Task: estimate the transition-state theory on r²SCAN+rVV10 result for tricarbonyl(1,3-cyclohexadiene)ruthenium adsorbed on a full inhibitor layer of bis(dimethylamino)dimethylsilane (bound by SiMe2(NMe2)2 + H* → SiC4H12N* + C2H7N; 2.1 per nm²) on amorphous SiO2 with 4.1×10¹⁴ OH/cm² (1.45 nm² periodic slab model) (remark: not checked against measurements; one patch of a glass that a learned potential made; the slab has a lower form; with estimated vibrations).
Answer: Arrhenius activation energy of molecular desorption (250 °C) 0.62 eV, log10 of the prefactor of molecular desorption in s⁻¹ (250 °C) 18.1, log10 of the rate constant of molecular desorption in s⁻¹ (150 °C) 10.6, log10 of the rate constant of molecular desorption in s⁻¹ (250 °C) 12.1 and log10 of the rate constant of molecular desorption in s⁻¹ (350 °C) 13.0

Task: estimate the transition-state theory on optB88-vdW//r²SCAN+rVV10 result for (1-ethyl-1,4-cyclohexadiene)(ethylbenzene)ruthenium adsorbed on pristine Mo(110) (1.12 nm² periodic slab model) (remark: not checked against measurements; crowded by its periodic images; the adsorbed molecule has a nearly broken bond).
Answer: Arrhenius activation energy of molecular desorption (250 °C) 4.16 eV, log10 of the rate constant of molecular desorption in s⁻¹ (150 °C) -31.1, log10 of the rate constant of molecular desorption in s⁻¹ (250 °C) -21.6, log10 of the rate constant of molecular desorption in s⁻¹ (350 °C) -15.2 and log10 of the rate constant of molecular desorption in s⁻¹ (450 °C) -10.6

Task: estimate the transition-state theory on optB88-vdW//r²SCAN+rVV10 result for bis(ethylcyclopentadienyl)ruthenium adsorbed on a full inhibitor layer of 1,3-dimethylimidazol-2-ylidene (bound by IMe → C5H7N2* + ½ H2; 3.4 per nm²) on TiN(100) (clean surface) (1.78 nm² periodic slab model) (remark: not checked against measurements; its electronic state is in doubt; with estimated vibrations).
Answer: Arrhenius activation energy of molecular desorption (250 °C) 0.86 eV, log10 of the rate constant of molecular desorption in s⁻¹ (150 °C) 7.9, log10 of the rate constant of molecular desorption in s⁻¹ (250 °C) 9.9 and log10 of the rate constant of molecular desorption in s⁻¹ (350 °C) 11.2

Task: estimate the transition-state theory on ωB97M-V//r²SCAN+rVV10 result for tetrakis(tert-butoxo)hafnium adsorbed on a full inhibitor layer of acetic acid (bound by AcOH + OH* → C2H3O2* + H2O; 6.7 per nm²) on amorphous HfO2 with 6.7×10¹⁴ OH/cm² (1.19 nm² periodic slab model) (remark: not checked against measurements; crowded by its periodic images; one patch of a glass that a learned potential made; with estimated vibrations).
Answer: Arrhenius activation energy of molecular desorption (250 °C) 1.46 eV, log10 of the rate constant of molecular desorption in s⁻¹ (150 °C) 7.8 and log10 of the rate constant of molecular desorption in s⁻¹ (250 °C) 11.1

Q: What does transition-state theory on r²SCAN+rVV10 give for tricarbonyl(trimethylenemethane)ruthenium adsorbed on a full inhibitor layer of methanesulfonic acid (bound by MeSO3H → CH3SO3* + ½ H2; 5.7 per nm²), less one molecule per cell, on pristine Ru(0001) (1.57 nm² periodic slab model) (remark: not checked against measurements; with estimated vibrations)?
A: The Arrhenius activation energy of molecular desorption (250 °C) is 0.55 eV, the log10 of the prefactor of molecular desorption in s⁻¹ (250 °C) is 17.6, the log10 of the rate constant of molecular desorption in s⁻¹ (150 °C) is 11.0 and the log10 of the rate constant of molecular desorption in s⁻¹ (250 °C) is 12.3.

Task: estimate the transition-state theory on r²SCAN+rVV10 result for (cyclopentadienyl)tris(dimethylamido)hafnium adsorbed on a full inhibitor layer of iodoethane (bound by EtI → C2H5* + I*; 2.7 per nm²), less one molecule per cell, on bare Cu(111) (1.48 nm² cell) (remark: not checked against measurements; with estimated vibrations).
Answer: Arrhenius activation energy of molecular desorption (250 °C) 1.08 eV, log10 of the prefactor of molecular desorption in s⁻¹ (250 °C) 19.1, log10 of the rate constant of molecular desorption in s⁻¹ (150 °C) 6.3, log10 of the rate constant of molecular desorption in s⁻¹ (250 °C) 8.7 and log10 of the rate constant of molecular desorption in s⁻¹ (350 °C) 10.4

Task: estimate the transition-state theory on rev-vdW-DF2//r²SCAN+rVV10 result for bis(ethylcyclopentadienyl)ruthenium adsorbed on a full inhibitor layer of trichloro(propyl)silane (bound by Si(nPr)Cl3 + H* → SiC3H7Cl2* + HCl; 2.6 per nm²), less one molecule per cell, on amorphous Si3N4 with 4.3 NH2 and 4.3 NH per nm² (1.16 nm² cell) (remark: not checked against measurements; one patch of a glass that a learned potential made; the slab has a lower form; with estimated vibrations).
Answer: Arrhenius activation energy of molecular desorption (250 °C) 0.56 eV, log10 of the rate constant of molecular desorption in s⁻¹ (150 °C) 11.5 and log10 of the rate constant of molecular desorption in s⁻¹ (250 °C) 12.8

Task: estimate the transition-state theory on r²SCAN+rVV10 result for H2O adsorbed on a full inhibitor layer of 2,2,6,6-tetramethyl-3,5-heptanedione (enol) (bound by Hthd → C11H19O2* + ½ H2; 1.3 per nm²) on bare W(110) (1.48 nm² cell) (remark: this method missed its lab check on layers' densities and losses).
Answer: Arrhenius activation energy of molecular desorption (250 °C) 0.57 eV, log10 of the prefactor of molecular desorption in s⁻¹ (250 °C) 15.7, log10 of the rate constant of molecular desorption in s⁻¹ (150 °C) 8.9, log10 of the rate constant of molecular desorption in s⁻¹ (250 °C) 10.2, log10 of the rate constant of molecular desorption in s⁻¹ (350 °C) 11.0 and log10 of the rate constant of molecular desorption in s⁻¹ (450 °C) 11.6

Q: What does transition-state theory on rev-vdW-DF2//r²SCAN+rVV10 give for diethyl disulfide adsorbed on amorphous Al2O3 with 7.2×10¹⁴ OH/cm² (1.11 nm² periodic slab model) (remark: not checked against measurements; one patch of a glass that a learned potential made; the slab has a lower form)?
A: The Arrhenius activation energy of molecular desorption (250 °C) is 0.90 eV, the log10 of the rate constant of molecular desorption in s⁻¹ (150 °C) is 6.5, the log10 of the rate constant of molecular desorption in s⁻¹ (250 °C) is 8.6, the log10 of the rate constant of molecular desorption in s⁻¹ (350 °C) is 10.0 and the log10 of the rate constant of molecular desorption in s⁻¹ (450 °C) is 11.0.

Q: What does transition-state theory on HSE06-D3(BJ)//r²SCAN+rVV10 give for dichlorobis(cyclopentadienyl)hafnium adsorbed on amorphous MoO3 with 4.1 OH per nm² (a model of molybdenum's native oxide) (1.46 nm² cell) (remark: not checked against measurements; one patch of a glass that a learned potential made)?
A: The Arrhenius activation energy of molecular desorption (250 °C) is 0.65 eV, the log10 of the rate constant of molecular desorption in s⁻¹ (150 °C) is 10.6 and the log10 of the rate constant of molecular desorption in s⁻¹ (250 °C) is 12.1.